r2SCAN gives a substitutional P impurity at the Ga site in ordered Ga$_{0.125}$Al$_{0.875}$N (Cm) (an ordered alloy) a QTAIM charge of the P atom with the defect in the +2 charge state of 3.50 e and a QTAIM charge of the P atom with the defect in the 0 charge state of 1.94 e.
r2SCAN gives interstitial P in corundum-type gallia a QTAIM charge of the P atom with the defect in the +5 charge state of 3.77 e, a QTAIM charge of the P atom with the defect in the +3 charge state of 2.51 e and a QTAIM charge of the P atom with the defect in the +1 charge state of 1.34 e.
r²SCAN+rVV10 gives P on Ge's site in alpha-GeSe (Pnma) a QTAIM charge of the P atom with the defect in the +1 charge state of 0.40 e and a QTAIM charge of the P atom with the defect in the -1 charge state of 0.04 e.
r²SCAN+rVV10 gives a substitutional P impurity at the In site in indium(III) antimonide (InSb) a QTAIM charge of the P atom with the defect in the +2 charge state of -0.49 e and a QTAIM charge of the P atom with the defect in the +1 charge state of -0.41 e.
r²SCAN+rVV10 gives P on Te's site in 2H-MoTe2 (P63/mmc) a QTAIM charge of the P atom with the defect in the 0 charge state of -0.63 e and a QTAIM charge of the P atom with the defect in the -1 charge state of -0.68 e.
r²SCAN+rVV10 predicts that interstitial P in alpha-antimony tritelluride has a QTAIM charge of the P atom with the defect in the -1 charge state of -0.50 e.
r²SCAN+rVV10 gives interstitial P in ZnTe (F-43m) a QTAIM charge of the P atom with the defect in the +1 charge state of -0.33 e and a QTAIM charge of the P atom with the defect in the -1 charge state of -0.73 e.